Calculated properties

- (2×1)-reconstructed Si(100) carrying one Cl on every dimer atom, etch step (*Ge)(*Si)SiCl2 + Cl2(g) → (*Si)SiCl3 + *GeCl (Cl2 breaking the Si-Ge back bond; once the site has reacted with 1 Cl2; Ge in place of one of the site's Si neighbours), 1.18 nm² surface cell: r²SCAN+rVV10 (remark: includes the strain of a crowded layer) zero-point energy correction to the activation barrier, relative to the adsorbed state -0.01 eV, zero-point contribution to the energy of the transition state above the separated reactants 0.02 eV, change in zero-point energy on adsorption, before reaction 0.02 eV, ZPE correction to the reaction energy (separated reactants → product) 0.05 eV
- cubic tantalum carbide (TaC) (No. 225), diffusion of interstitial Al: optB86b-vdW on r²SCAN geometries (remark: not checked against measurements) migration barrier in all three dimensions 2.44 eV, E$_{sol}$ of Al at the highest saddle point (μ_Al = E$_{bulk}$) 10.45 eV
- the reaction Pt(CH2CHCH2)* → Pt(CH2CHCH)* + H* on Si-terminated PtSi(011) (axes b < a < c): harmonic transition-state theory on RPBE//rev-vdW-DF2 (remark: the barrier may be too low, as DFT didn't follow the whole path) log10 of the rate constant of the forward reaction in s⁻¹ at 200 °C 2.7, log10 of the rate constant of the forward reaction in s⁻¹ at 300 °C 4.5, log10 of the rate constant of the forward reaction in s⁻¹ at 400 °C 5.8, log₁₀(k_−1/s⁻¹), reverse step, per site with θ = 1 for each reacting adsorbate, T = 300 °C 3.9
- adsorbed SiICH$_2$CHCH$_2$ on Ni–Si-terminated NiSi(010) (lattice constants ordered b < a < c): RPBE//rev-vdW-DF2 (remark: the same calculation in rev-vdW-DF2 missed its lab check) formation energy relative to CH$_4$(g), SiH$_4$(g), HI(g) and H$_2$(g) 1.47 eV